At the r²SCAN+rVV10 level, the reaction SiH3* → SiH2* + H* (decomposition of an adsorbed fragment; the group's H moves to a surface Si atom that is three or more bonds from its site) at the two atoms of one dimer (Si-SiH3 and Si-H) on otherwise clean silicon(001)-2×1 with one carbon atom in the nearest like top site not bonded to the site (2.36 nm² surface cell) (remark: a bare dimer is flat rather than buckled in some state; a structure isn't fully relaxed; its electronic state is in doubt) shows a R(H-Si) in the transition-state geometry, new bond of 1.66 Å, a d(Si–H) at the TS (bond cleaved) of 1.99 Å and a lower bound on the size of the imaginary frequency along the reaction coordinate at the TS of 864 1/cm.